Simulation summary

At the r2SCAN level, the (010) surface of Hf5NbC6 (C2/m) (9.8 Å film) shows a density of states within about 0.2 eV of the Fermi level of 0.287 states/eV per atom.
According to PBEsol, ordered Cd₀.₅Zn₀.₅O (No. 156) has a lattice constant a of 3.379 Å and a lattice constant c of 5.637 Å.
According to LDA, a film with its surfaces parallel to the (110) planes of SiO₂ (thickness ≈ 12 Å, Se substituted for the outermost O) has an ionization energy of 6.76 eV.
At the PBE level, a neutral Zr vacancy (site 3 of 3) in Zr10Al6O (P-31m) (34-atom cell, from the pure elements) shows a formation energy of 2.14 eV.
According to LDA, the (100) surface of Mg4ZnO5 (C2/m) (4.3 Å film) has an ionization energy of 4.69 eV.
According to PBE, Ga₂CO (No. 156) has a formation energy of -0.46 eV per atom.
At the r2SCAN level, TiSi (Cmmm) shows a volume of 14.4 Å³ per atom.
At the PBE+D3(BJ) level, a freestanding sheet of PbSnO₂ (No. 129) (1-layer) (remark: doubtful) shows an electron affinity of 3.10 eV.
According to PBE, the (001) surface of MnP-type PdSi (No. 62) (9.1 Å thick film) has a density of states within about 0.2 eV of the Fermi level of 0.456 states/eV per atom.
According to LDA, the (100) surface of CsMnP (No. 129) (9.5 Å thick film) has a density of states within about 0.2 eV of the Fermi level of 0.753 states/eV per atom, a spin polarisation near the Fermi level of -30.45 % and a largest spin moment on one atom of 2.381 μB.
According to PBE, the (11-20) surface of L1₁-ordered PtCu (8.2 Å thick film) has a mean distance to the nearest neighbour of 2.613 Å, a distance between the film's outermost nuclei of 6.681 Å and a shortest distance between two atoms of 2.591 Å.
According to PBE, CoCuSn2 (P-3m1) (remark: doubtful: it includes the strain energy of another functional's geometry) has a formation energy of -0.01 eV per atom.
At the r2SCAN level, a freestanding sheet of Hf₃SnSe₂S₆ shows a lattice constant a of 7.424 Å, a lattice constant b of 12.76 Å and a height between the outermost atoms of 3.250 Å.
According to PBEsol, a neutral Ti vacancy (V_Ti) in TiMo₃N₄ (No. 194) (32-atom supercell, elemental reference states) has a formation energy of 4.43 eV.
According to PBEsol, the (001) surface of rutile-type ZrO2 (P42/mnm) (6.5 Å film) has a mean distance to the nearest neighbour of 1.950 Å, a distance between the film's outermost nuclei of 4.995 Å and a shortest distance between two atoms of 1.929 Å.
According to rVV10, TiVP₂Te₆ (No. 5) has a mean spacing of the layers of 6.914 Å.